Q: What does WC give for orthorhombic Ti3NiGe2Si2 [Pmm2, #25]?
A: The average DOS within approximately ±0.2 eV of the Fermi level is 0.542 states/eV per atom.

Task: estimate the LAK result for hexagonal ZrTe [P-6m2, #187] (+1.2% uniaxial strain along [11-20]).
Answer: theoretical E_gap 0.00 eV

Q: What does r2SCAN meta-GGA give for AgZn5 [P4/mmm]?
A: The average DOS within approximately ±0.2 eV of the Fermi level is 0.256 states/eV per atom and the relative energy E_rel (reference: P-62m structure) is 49.53 meV per atom.

Q: What does DFT-LDA give for trigonal ordered Mg0.75Zn0.25S0.5Se0.5 [P3m1, #156]?
A: The theoretical direct band gap is 1.867 eV.

Task: estimate the SevenNet-0+D3(BJ) (machine-learned potential) result for orthorhombic ordered Zn0.5Cd0.5H2F4 [F222, #22].
Answer: volume per atom 9.6 A^3/atom

Q: What does vdW-DF2 give for Hg5Se4Te [Immm]?
A: The volume per atom is 27.6 A^3/atom.

Q: What does rev-vdW-DF2 give for TaPt2S2Se4 [P3m1] (+2% uniaxial strain along [11-20])?
A: The volume per atom is 21.2 A^3/atom.

Task: estimate the r2SCAN meta-GGA result for rhombohedral Zr5C4O [R-3m, #166].
Answer: average DOS within approximately ±0.2 eV of the Fermi level 0.292 states/eV per atom, G_H 153.2 GPa, Young's modulus E in the Hill approximation 372.5 GPa, elastic constant C11 439.2 GPa, elastic constant C12 107.5 GPa and elastic constant C13 118.9 GPa

Q: What does r2SCAN meta-GGA give for tetragonal Cr8Al [I4/mmm, #139] (+1% uniaxial strain along [001], other dimensions held) (remark: doubtful)?
A: The strain energy is 1.822 meV per atom.

Q: What does HSE06 hybrid DFT give for Yb4Sb2O [I4/mmm] (on the lattice of Eu4Sb2O) (remark: 4f levels left out)?
A: The theoretical E_gap is 1.22 eV.

Q: What does DFT-LDA give for L12 Ni3Fe [Pm-3m]?
A: The ΔE_f is -0.06 eV per atom.

Task: estimate the r2SCAN meta-GGA result for AuPbSeF [P4/nmm].
Answer: lowest optical phonon frequency at Γ (imaginary shown as negative) -86.69 cm^-1